Formula & Symmetry & Case & Theory & Remark & ⁹¹Zr quadrupole coupling constant C$_Q$ [MHz] \\
\hline
monoclinic O$_2$Zr & P2$_1$/c, no. 14 & $\mathrm{Zr_{i}}$, charge -1, spin 1/2, about C1 symmetry, nucleus: Zr with 7 O at 2.04 to 2.29 Å, 3.37 Å from the atom with the most spin & r²SCAN on HSE06 geometries & not checked against measurements & -27.9 \\